Calculated properties

Within r2SCAN+rVV10, the band of the wag of SiH2 bonded to Cl and O (mixed with the scissor of SiH2 bonded to Cl and O; one mode per cell) at the reacting site after the step O-H* + SiH2Cl2 → O-SiH2Cl* + HCl on hydroxyl-terminated α-Al2O3(0001) (15.3 μ-OH/nm²) (1.4 nm² cell) (remark: not checked against measurements; the product may have lower forms) is found to have a surface-normal component of the infrared intensity per cell of 17 km/mol.

Mg_Ga near the SiO2/GaN heterointerface on the polar faces (3.5 Å into the GaN from interface 1, the Ga face, (0001), of GaN against SiO2) was studied in r2SCAN meta-GGA (remark: one site in one model; shallow levels aren't counted), where its stable charge from the valence band maximum to the conduction band minimum of GaN equals -1 e.

wurtzite CdSe (P63mc) with Br on 6.25% of the Se sites (1.1×10²¹ cm⁻³) (periodic array of neutral dopants, at the undoped r2SCAN+rVV10 lattice, no spin-orbit coupling) was studied in LAK on r2SCAN geometries (remark: not checked against measurements), where its rigid-band Fermi level above the CBM of the pristine host at the same electron density equals 1.420 eV and its Fermi-level DOS of the undoped crystal in the rigid-band approximation (RBA) at the same electron density n equals 2.1e+21 per eV per cm³.

The recoil ejection of N from the surface of AlN(0001) with OH on three in four of the top Al atoms and H2O on the rest (kick along the outward normal to the N atom, which has 4 N-Al bonds to the surface and lies 2.87 Å below the highest atom, 1.00 nm² cell at 0 K) was studied in r2SCAN molecular dynamics (remark: not checked against measurements; it passes close to another atom), where its threshold recoil energy equals 15.7 eV and its ratio of the recoil energy threshold to the removal energy with atoms held fixed equals 1.37.

Within PBE0-D3(BJ)/SMD//B3LYP-D4, H2F3⁻-induced Si–O bond scission in Si(CH3)(OH)2–OSi(OH)3 (low-k OSG cluster model) in aqueous solution (3 further explicit waters, etchant at 1 mol/L, associative path) (remark: this method missed its lab check) is found to have a Gibbs free energy of association of the separated reactants into the reactant complex at 25 °C of -5.2 kJ/mol, a first transition-state Gibbs energy referenced to infinitely separated reactants (silicon–fluorine bond formation and 2 hydrogen transfers, 25 °C) of 61.3 kJ/mol, a Gibbs energy change from the separated reactants to the first intermediate (adduct) at 25 °C of 49.9 kJ/mol, a relative Gibbs energy of the adduct INT2 (25 °C, separated reactants as zero) of 46.1 kJ/mol, a ΔG(separated reactants → Si-O cleavage TS3) at 25 °C of 51.0 kJ/mol and a Gibbs free energy change from the separated reactants to the product complex at 25 °C of -9.3 kJ/mol.

An ordered monolayer of the thiol C10H5F17S (R-SH → RS* + ½ H2, R = 1H,1H,2H,2H-perfluorodecyl) on bare Ir(111) (2.62 molecules per nm², 1 per cell) was studied in r2SCAN+rVV10 on rev-vdW-DF2 geometries (remark: not checked against measurements), where its φ (uncoated substrate) equals 5.65 eV.

a substrate-free Hf0.5Zr0.5O2 film 6 cation layers thick, cut parallel to the (111) plane of the monoclinic P21/c crystal (Hf and Zr in alternate planes, bare, doped with 2 N for O and 1 O vacancy per 49 Å² cell, dopants in the outermost cation layer) was studied in one-shot HSE06 on r2SCAN+rVV10 orbitals and geometries (remark: not checked against measurements), where its E_sol (NH3 in, H2O out) equals 2.470 eV per N.

Within r2SCAN + harmonic transition-state theory, interstitial Br (Br_i) diffusion in Ni2Si (space group Pnma) (at rest Br takes a site of Si and pushes that atom out, in the fastest direction, along [001], under 1 bar of Br2, as if the solution stayed dilute and no compound formed) (remark: not checked against measurements; the whole cell distorts with the interstitial, so it may depend much on the cell's size; the small cell strains the interstitial, raising its energy; the small cell strains the saddle, raising its energy; the whole cell distorts at a saddle, so it may depend much on the cell's size; one saddle of the network is mostly a move of host atoms, with an assumed prefactor; an unconverged hop may be higher; a lower path may have been missed) is found to have a base-10 logarithm of the permeability in atoms per meter per second at 100 °C of -97.7, a base-10 logarithm of the permeability in atoms per meter per second at 400 °C of -46.4 and a base-10 logarithm of the permeability in atoms per meter per second at 800 °C of -22.6.

Within r2SCAN on r2SCAN+rVV10 geometries, an N atom (bonded to 2 H and C, and to In of the surface; donating an H bond to O) of intact adsorbed aniline on (111)-oriented bixbyite In2O3 with a bare surface (coverage 0.56 per nm²) is found to have a Bader charge on N in the ground state of -1.32 e, a q_Bader(N) with the core hole (hole charge included) of -1.30 e and a ΔN_Bader of the adsorbate (core-hole state minus ground state, overestimates charge transfer) of 0.21.

Within RPBE on r2SCAN+rVV10 geometries, a polar tetragonal (P4mm) PbZr0.5Ti0.5O3(001) slab between the (001) faces of two short-circuited iridium electrodes (17 cation planes thick, ending in (Zr,Ti)O2, ordered alloy, fcc Ir strained to fit the film, abrupt single-domain model) (remark: the same calculation in r2SCAN+rVV10 missed its lab check; carriers spilled into the film in r2SCAN+rVV10, so barriers and fields reflect a pinned band edge, not the interface; includes any change in the interface's bonding) is found to have a change in electron Schottky barrier height on polarization reversal (P away from minus toward the electrode) of 1.13 eV.

Within r2SCAN+rVV10, the removal of one surface atom as ZrF4(g) on ZrN(100), starting from the clean surface, with 2.4 N per nm² each exchanged for 3 F (0.84 nm² cell) (remark: not checked against measurements; an upper bound) is found to have an E_removal (easiest site found, any ligands from the surface) of 5.56 eV.

Within r2SCAN meta-GGA, interstitial Br in Ni3Si (space group Pm-3m) (most stable site, Br takes a site of Si and pushes that atom out, Br next to 10 Ni, one Si atom moved from its own site to a site of Ni, host Ni displaced off the lattice sites) is found to have a closest Br-Ni contact of 2.21 Å, an off-center displacement of Br from the vacancy at the nearest ideal Si site of 0.40 Å and a separation between the bromine atom and the closest vacant nickel lattice site of 2.7 Å.

Within DD-PBE0 on HSE06 geometries, the Sn_Hf-Si_Hf associate in monoclinic HfO2 (charge -1, spin 1/2, about C1 symmetry, nucleus: O with 3 Hf at 2.14 to 2.27 Å and 1 Sn at 2.33 Å, 2.33 Å from the atom with the most spin) (remark: this charge is never the stable one) is found to have a ¹⁷O isotropic hyperfine coupling constant of -71.2 MHz, an anisotropic ¹⁷O hyperfine coupling constant b (A∥ = a + 2b) of -14.0 MHz, an e²qQ/h for ¹⁷O of 1.12 MHz and a Voronoi atomic spin population ρ of 0.102 electrons.

Within r2SCAN+rVV10, an NbOI2-type monolayer of TaOCl2 (relaxed from a polar start) (remark: not checked against measurements; it has no polar well) is found to have a Ta-O distance for Ta with 6 neighbors of 1.92 Å, a shortest tantalum–chlorine distance for 6-coordinate tantalum of 2.44 Å and a largest Ta-Cl separation within the 6-atom coordination shell of Ta of 2.52 Å.

aqueous acid attack by H3O⁺ on cluster-modeled SiO2 (SiF3-OSiH3) with hydrolytic Si-O bond rupture (2 further explicit waters, etchant at 1 mol/L, associative path) was studied in ωB97M-V/SMD//B3LYP-D4 (remark: this method missed its lab check; the vibrations don't confirm a saddle; probably too high, as the hydronium must stay beside the bond), where its relative Gibbs energy of TS1 (Si-O formation, 25 °C, separated reactants taken as zero) equals 59.5 kJ/mol.

Within rev-vdW-DF2, a cluster of 3 Ru atoms on a MoTe2 monolayer (unreacted with the surface) (remark: the same calculation in r2SCAN+rVV10 missed its lab check; rests on an intact structure that is metastable against reacting with the surface; the flat form isn't level) is found to have a relative energy of the upright or heaped isomer with respect to the flat-lying isomer of -0.04 eV.

polar orthorhombic (Pca21) ZrO2 ((101) film at -1% biaxial strain, uniform polarization reversal with oxygen crossing the cation planes, through Pbcm) was studied in DFT-LDA (remark: the same calculation in r2SCAN+rVV10 missed its lab check; real films switch at far lower fields), where its theoretical intrinsic coercivity from the steepest slope of the polarization-reversal path, forward equals 13.8 MV/cm and its intrinsic coercive field for backward switching, from the steepest slope of the energy path equals 13.8 MV/cm.

Within r2SCAN meta-GGA, a Ga atom (bonded to 5 O at 1.85 to 2.00 Å) in amorphous In-Ga-Zn oxide (In:Ga:Zn = 2:1:3) (defect-free, quenched sample 6) (remark: such values missed their lab check; a learned potential made the glass) is found to have a ⁷¹Ga quadrupolar coupling constant C_Q of 14.8 MHz and a quadrupole asymmetry parameter η of 0.46.

Within transition-state theory on ωB97M-V//r2SCAN+rVV10, the etch step (*O)3Si(OH) + HF(g) + NH3(g) → (*O)3SiF + H2O(g) + NH3(g) (HF replacing OH, with NH3 as the proton's relay) on OH-covered SiO2 (101) surface (α-cristobalite model) with 4.9 (Si-O)3Si-OH groups per nm² (1.63 nm² cell) (remark: r2SCAN+rVV10 missed its lab check on barriers; a higher saddle may lie on the way; other bonds change too; the products lie above the transition state; the saddle covers only a later part of the step) is found to have a common logarithm of the elementary-step rate constant in s⁻¹ at 25 °C, referenced to the adsorbed state of -2.8, a common logarithm of the elementary-step rate constant in s⁻¹ at 250 °C, referenced to the adsorbed state of 4.4 and a common logarithm of the elementary-step rate constant in s⁻¹ at 600 °C, referenced to the adsorbed state of 8.3.

Within binary-encounter-Bethe (BEB) theory on G0W0 levels//ωB97X-D3(BJ), gaseous HfFCl3 (name: trichlorofluorohafnium) (remark: not checked against measurements) is found to have a maximum total EI cross section of 14.5 Å² and an energy of the electron-impact ionisation cross-section maximum of 75 eV.

the aqueous cleavage of the Ge-O bond of Ge(GeH3)2(OH)-OGeH3 (a cluster model of germanium's native oxide) by HF with H3O⁺ (3 further explicit waters, etchant at 1 mol/L, its parts already together, direct path with no adduct) was studied in ωB97M-V/C-PCM//B3LYP-D4 (remark: this method missed its lab check; the change with temperature is unreliable; a lower path may exist), where its log10(k_Eyring/s⁻¹) per bond at 80 °C with 1 mol/L pre-associated etchant equals 8.0.

an intermediate of the gas-phase oxidative addition IrCp + CH4 → IrH(CH3)Cp (triplet, with both the old and the new bonds) was studied in ωB97X-D3(BJ), where its interatomic distance R(C-H) for the bond cleaved during the reaction equals 1.14 Å, its Mayer bond order (MBO) of the C–H bond cleaved during the reaction equals 0.84, its r_Ir–C (bond formed during the reaction) equals 2.33 Å, its Ir-C Mayer bond order (bond formed by the reaction) equals 0.29, its r_Ir–H (bond formed during the reaction) equals 1.99 Å and its Ir-H Mayer bond order (bond formed by the reaction) equals 0.18.

Within PBEsol ΔSCF on r2SCAN geometries, an O atom (bonded to 3 Hf at 2.06 to 2.08 Å; 2.5 Å from the defect's centre; 3.5 Å into the monoclinic HfO2(010) from the electrode's outer plane) at an O vacancy (4.0 Å into the monoclinic HfO2(010) from the electrode's outer plane) in a stack of Mo(110)/monoclinic HfO2(010)/Mo(110) stack (remark: atoms' shifts narrowly missed their lab check; one small model of the interface; the shift's zero is unsure by a few tenths of an eV) is found to have an O 1s binding energy shift referenced to the average in defect-free monoclinic HfO2(010) at 3–5.5 Å from the metal of -0.18 eV, an initial-state part of the O 1s XPS chemical shift, measured from the mean line position 3–5.5 Å away from the metal in (010)-oriented monoclinic HfO2 with the defect absent of 0.06 eV and a screening part of the O 1s XPS chemical shift, measured from the mean line position 3–5.5 Å away from the metal in (010)-oriented monoclinic HfO2 with the defect absent of -0.24 eV.

Substitutional Ge on the Pt site at the 1/2⟨110⟩ 60° dislocation in Pt (space group Fm-3m) (Burgers vector 1/2⟨110⟩, line along ⟨110⟩, glide plane (111), one defect per 8.3 Å of line) was studied in RPBE on PBEsol geometries (remark: the same calculation in r2SCAN missed its lab check in other metals), where its binding energy to the dislocation (positive = attractive) equals 0.61 eV.